Task: estimate the PET-OMat-S (machine-learned potential) result for Mg₂Si in Pnma (+1.6% [001] uniaxial strain, lateral dimensions fixed).
Answer: strain energy 1.824 meV per atom and uniaxial stress (+ tensile, − compressive) 1.777 GPa